| formula | space group | system | method | remark | result |
|---|---|---|---|---|---|
| TiPt3Cu2 | Cmmm | - | r²SCAN | - | heat of formation -0.62 eV per atom |
| Cu2BeSnSe4 | I-4 | (110) surface | r²SCAN | may be polar | specific surface energy 0.50 J m-2 |
| VScO₃ | Pnma, no. 62 | - | r2SCAN+U+rVV10 | - | bulk modulus B 207 GPa |
| Ga₂CoMn₃V₂ | R3m, no. 160 | - | r²SCAN | - | largest site-resolved magnetic moment 3.44 Bohr magnetons; spontaneous magnetization 0.84 T; spin polarization ratio at the Fermi energy (absolute value) 12 % |
| CoBiO₃ | Pnma, no. 62 | - | r2SCAN+U | - | mean atomic volume 11.8 Å^3/atom |
| AlIn₂Sb₃ | Imm2, no. 44 | - | r2SCAN+rVV10 | - | calculated density 5.27 g/cc; formation energy with respect to competing phases 2 meV atom⁻¹; crystal binding energy relative to isolated atoms 3.12 eV per atom |
| V₂SrH₆ | P6/mmm, no. 191 | - | the RPA on formation and cohesion (on r2SCAN's orbitals) | - | ACFDT-RPA formation energy -0.27 eV per atom |
| ZnBaO₂ | P3₁21, no. 152 | - | HSE | - | calculated energy band gap 3.98 eV |
| LuFe4B | P6/mmm | - | r2SCAN+DMFT at 600 K with a fixed double counting | - | magnetic-ion share of the DMFT DOS at the gap edge where that share is smaller (0 if gapless or if a wide band sets the gap) 0.00 %; average long-lived magnetic moment of the Fe atoms from DMFT 1.06 Bohr magnetons |
| MgCa₂BaSi₂O₈ | P-3, no. 147 | - | r²SCAN | - | bulk modulus B 115 GPa |
| TiFeSb | F-43m | - | r²SCAN | - | largest site-resolved magnetic moment 2.04 Bohr magnetons; spontaneous magnetization 0.21 T; spin polarization ratio at the Fermi energy (absolute value) 84 % |
| Ni₂ThH₆(11-22) slab | P6/mmm, no. 191 | without spin polarization | r²SCAN | - | workfunction 3.66 eV |